First-principles data

| Crystal | Symmetry | Functional | Remark | Result |
|---|---|---|---|---|
| cubic BAs(110) with a cubic SrHg(110) overlayer | - | r²SCAN+rVV10 | - | shortest distance across 2.50 Å; interface dipole -2.13 eV |
| P21/m ZrSe3(001) on R3c LiTaO3(11-20) | - | r²SCAN+rVV10 | - | work of separation 0.321 J/m²; shortest distance across 2.91 Å; interface dipole -0.881 eV |
| orthorhombic BaSi2O5(100) deposited on trigonal CaI2(0001) | - | r²SCAN+rVV10 with HSE06 band edges | - | valence offset (film less substrate) 0.600 eV; conduction offset (film less substrate) 3.00 eV |
| tetragonal BaTe3(100) with a rhombohedral RbPrSe2(10-11) overlayer | - | r²SCAN+rVV10 | - | work of separation 0.662 J/m²; shortest distance across 3.22 Å; interface dipole -1.51 eV |
| I4/mmm Tb2O2Te(101) on P42/mnm TiO2(110) | - | r²SCAN+rVV10 | - | work of separation 0.994 J/m²; shortest distance across 2.30 Å; interface dipole -1.78 eV |
| tetragonal TbPO4(100) deposited on hexagonal MoTe2(0001) | - | r²SCAN+rVV10 with HSE06 band edges | 4f levels left out | valence offset (film less substrate) -3.49 eV; conduction offset (film less substrate) 3.21 eV |
| orthorhombic Na2PtO2(011) deposited on monoclinic TiS3(10-1) | - | r²SCAN+rVV10 with HSE06 band edges | - | valence offset (film less substrate) 0.0914 eV; conduction offset (film less substrate) 2.19 eV |
| RaZnO2 | P3121 | r²SCAN | - | formation energy -2.2 eV per atom |